With LDA, we obtain for ZrO$_2$ in the tetragonal P42/nmc phase (variable-cell relaxation to zero stress) (remark: the same calculation in r2SCAN+rVV10 missed its lab check) an energy difference from the polar Pca2_1 phase, E − E(Pca2_1) of 10.1 meV per formula unit.
With r2SCAN, we obtain for antipolar Pbca-ZrO$_2$ with 12.5% of the host cations replaced by indium and 3.12% of the oxygen sites left vacant to compensate (σ = 0, single SQS configuration, Zr$_{28}$In$_4$O$_{62}$) (remark: not checked against measurements) an energy difference from the polar Pca2_1 phase, E − E(Pca2_1) of -4.7 meV per formula unit.
With HSE06 on r2SCAN+rVV10 geometries, we obtain for antipolar orthorhombic (Pbca) HfO2 with La on 6.25% of the cation sites and Nb on 6.25% of the cation sites (stress-free, one quasi-random Hf28La2Nb2O64 cell) (remark: not checked against measurements) an energy difference from the polar Pca2_1 phase, E − E(Pca2_1) of -10.1 meV per formula unit.
Calculations on antipolar orthorhombic (Pbca) ZrO2 with Ge on 6.25% of the cation sites (stress-free, one quasi-random Zr30Ge2O64 cell) with LDA (remark: not checked against measurements) yield an energy difference from the polar Pca2_1 phase, E − E(Pca2_1) of 6.5 meV per formula unit.
With LDA, we obtain for non-polar orthorhombic HfO$_2$ (space group Pbcn) doped with 25 cat.% Sn (σ = 0, single SQS configuration, Hf$_{24}$Sn$_8$O$_{64}$) (remark: not checked against measurements) an energy difference from the polar Pca2_1 phase, E − E(Pca2_1) of 27.9 meV per formula unit.
With PBEsol, we obtain for lutetium and tantalum co-doped Hf$_{0.5}$Zr$_{0.5}$O$_2$, monoclinic P21/c polymorph, 12.5% and 12.5% of cation sites respectively (σ = 0, single SQS configuration, Hf$_{12}$Zr$_{12}$Lu$_4$Ta$_4$O$_{64}$) (remark: not checked against measurements) an energy difference from the polar Pca2_1 phase, E − E(Pca2_1) of -46.7 meV per formula unit.
With r2SCAN, we obtain for tin-doped HfO$_2$ in the non-polar orthorhombic Pbcn structure, with Sn on 6.25% of cation sites and uncompensated V_O on 3.12% of O sites (σ = 0, single SQS configuration, Hf$_{30}$Sn$_2$O$_{62}$) (remark: not checked against measurements) an energy difference from the polar Pca2_1 phase, E − E(Pca2_1) of 27.6 meV per formula unit.
Calculations on In/Nb-codoped ZrO$_2$ in the antipolar Pbca phase, 3.12 cation% In and 3.12 cation% Nb (σ = 0, single SQS configuration, Zr$_{30}$InNbO$_{64}$) with r2SCAN+rVV10 (remark: not checked against measurements) yield an energy difference from the polar Pca2_1 phase, E − E(Pca2_1) of -14.0 meV per formula unit.